Calculations on the bcc molybdenum (001) junction containing 45.3 oxygen atoms per square nanometre at the interface (stacking from bottom to top, close-packed rows parallel) with DFT (r2SCAN) (remark: this method missed its lab check; an idealized interface; a lower electronic state may exist; a lower structure may exist) yield a work of separation at the weakest cut of 1.62 J m⁻². With RPBE, we obtain for the Σ59 (553)[1-10] symmetric tilt grain boundary in rock-salt TiN (remark: not checked against measurements) a W_sep (work of separation) of 2.65 J m⁻².